Calculated properties

Q: What does rev-vdW-DF2 give for 1L MgCl2 on 1L ZrS2 with parallel alignment and AbC-AbC stacking order (sites labeled bottom to top, uppercase for anions and lowercase for cations, strained to the same lattice parameter) (remark: not checked against measurements)?
A: The energy of the valence band top measured from the vacuum level above is -6.479 eV and the E_CBM w.r.t. the vacuum above the top surface is -5.397 eV.

Task: estimate the HSE06 on r2SCAN+rVV10 geometries result for a 6-layer stack of WS2 in AbA BcB CaC AbA CaC AbA stacking (stacking notation starts at the bottom, capitals mark anions) (remark: not checked against measurements).
Answer: VB edge position at Γ relative to E_vac on the upper side -5.541 eV, layer-projected weight of the valence band maximum (VBM) on layer 1 from the bottom 1 %, layer-projected weight of the valence band maximum (VBM) on layer 2 from the bottom 8 %, layer-projected weight of the valence band maximum (VBM) on layer 3 from the bottom 25 %, layer-projected weight of the valence band maximum (VBM) on layer 4 from the bottom 38 % and layer-projected weight of the valence band maximum (VBM) on layer 5 from the bottom 23 %

Q: What does r2SCAN+rVV10 give for a 180°-rotated stack of CdI2-type monolayer ZnCl2 on monolayer PtS2 with AbC BaC registry (sites labeled bottom to top, uppercase for anions and lowercase for cations, strained to the same lattice parameter) (remark: not checked against measurements)?
A: The E_VBM relative to the top-surface vacuum level, at k = Γ + 0.25(K − Γ) is -6.520 eV, the layer-projected weight of the valence band maximum (VBM) on layer 1 from the bottom is 97 %, the layer-projected weight of the valence band maximum (VBM) on layer 2 from the bottom is 3 %, the E_CBM − E_vac(top) at 0.46 of the way from Γ to M is -4.506 eV, the layer-projected weight of the conduction band minimum (CBM) on layer 1 from the bottom is 99 % and the layer-projected weight of the conduction band minimum (CBM) on layer 2 from the bottom is 1 %.

Task: estimate the DFT (LDA) result for an α-In2Se3-type monolayer of Al2Se3 (relaxed from a polar start, fourfold metal below and sixfold above) (remark: not checked against measurements; another form is lower than the polar one).
Answer: energy of the valence band top measured from the vacuum level above -6.632 eV and E_CBM w.r.t. the vacuum above the top surface -5.121 eV

Q: What does rev-vdW-DF2 give for a bilayer of BiTeCl (Te-Bi-Cl from the bottom) in AbC AcB stacking (stacking notation starts at the bottom, capitals mark anions) (remark: not checked against measurements)?
A: The energy of the valence band top measured from the vacuum level above is -7.032 eV and the E_CBM w.r.t. the vacuum above the top surface is -6.119 eV.

Q: What does rev-vdW-DF2 give for AbBcA BaCcB-stacked bilayer In2S3 (α-In2Se3 structure) with the tetrahedral sides facing outward (4 GPa out-of-plane compression, bottom-to-top site notation, anions capitalized) (remark: not checked against measurements; a layer's own planes slip at some shifts, so it may keep its form only by symmetry)?
A: The energy of the valence band top measured from the vacuum level above is -5.273 eV and the E_CBM w.r.t. the vacuum above the top surface is -4.694 eV.

Q: What does r2SCAN+rVV10 give for the bilayer with SnSe2 below and ZrSSe above, AbC BaC stacking, ZrSSe layered Se-Zr-S from the bottom (sites labeled bottom to top, uppercase for anions and lowercase for cations, strained to the same lattice parameter) (remark: not checked against measurements)?
A: The VBM vs. upper vacuum level (at 0.24 of Γ→M) is -6.228 eV, the layer-projected weight of the valence band maximum (VBM) on layer 1 from the bottom is 99 %, the layer-projected weight of the valence band maximum (VBM) on layer 2 from the bottom is 1 %, the conduction band minimum at M relative to the top vacuum level is -5.185 eV, the layer-projected weight of the conduction band minimum (CBM) on layer 1 from the bottom is 99 % and the layer-projected weight of the conduction band minimum (CBM) on layer 2 from the bottom is 1 %.

Q: What does DFT (LDA) give for a bilayer of H-MoSeTe (Se-Mo-Te from the bottom) on H-MoSeTe (Te-Mo-Se from the bottom) in AbA BcB stacking (sites lettered from the bottom, anions in capitals) (remark: not checked against measurements)?
A: The energy of the valence band top measured from the vacuum level above is -4.303 eV and the E_CBM w.r.t. the vacuum above the top surface is -3.848 eV.